Computed values

crystal & space group & system & functional & remark & result \\
\hline
zircon-type hafnium orthosilicate & - & phosphorus substituting for silicon neighboring phosphorus substituting for silicon, charge 0, atom: P with 4 O at 1.54 to 1.55 Å, part of the defect & PBEsol ΔSCF on r2SCAN geometries & such values missed their lab check, which had only other elements & P 2p core-level binding energy shift relative to substitutional P on the Si site in charge state +1 -0.28 eV \\
2H-MoS2 & P63/mmc & F on S's site next to P on S's site, 2H polytype, at the measured lattice, charge 0, atom: P with 3 Mo at 2.41 to 2.44 Å and 1 S at 3.12 Å, part of the defect & HSE06 ΔSCF on r2SCAN geometries & such values missed their lab check, which had only other elements & P 2p core-level binding energy shift relative to substitutional P on the S site in charge state -1 0.46 eV \\
indium(III) phosphide & - & gallium substituting for phosphorus, charge +4, atom: P with 4 In at 2.55 to 2.72 Å and 1 Ga at 2.70 Å, 2.7 Å from the defect & r2SCAN ΔSCF & such values missed their lab check, which had only other elements; one k-point can split like atoms by about 0.3 eV & ΔE$_{B}$(P 2p) relative to the perfect crystal 1.18 eV; P 2p initial-state CLS vs. defect-free bulk 1.29 eV; final-state contribution to the P 2p core-level shift relative to the perfect crystal -0.11 eV \\
zirconium orthosilicate & I4$_{1}$/amd & phosphorus substituting for silicon neighboring yttrium substituting for zirconium, charge 0, atom: P with 4 O at 1.53 to 1.55 Å, part of the defect & r2SCAN ΔSCF & such values missed their lab check, which had only other elements & P 2p core-level binding energy shift relative to substitutional P on the Si site in charge state +1 -0.40 eV; initial-state P 2p binding-energy shift with respect to the P_Si defect with charge +1 -0.43 eV; core-hole screening contribution to the P 2p binding-energy shift with respect to substitutional P_Si with charge +1 0.03 eV \\
gallium(III) phosphide & - & magnesium substituting for gallium neighboring a gallium-site vacancy, charge -2, atom: P with 2 Ga at 2.40 to 2.41 Å, 1 P at 2.42 Å and 1 Mg at 2.69 Å, 1.8 Å from the defect & r2SCAN ΔSCF & such values missed their lab check, which had only other elements; one k-point can split like atoms by about 0.3 eV; less sure, as charge may have moved towards the hole & ΔE$_{B}$(P 2p) relative to the perfect crystal -0.35 eV; final-state contribution to the P 2p core-level shift relative to the perfect crystal -0.24 eV \\